Calculated properties

We ran PBEsol ΔSCF on r²SCAN+rVV10 geometries on an F atom (in F4W; bonded to W, and to Hf of the surface; F-W 2.02 Å, F-surface Hf 2.17 Å) of the adsorbed product of the step WF5* → WF4* + F* (earlier: WF6 dissociates at its bond to F) on bare monoclinic-phase HfO2 (-111) substrate (0.76 nm⁻² coverage) (remark: not checked against measurements; the product may have lower forms) and found that its F 1s binding energy shift relative to F bonded to W in gas-phase WF6 is -2.48 eV.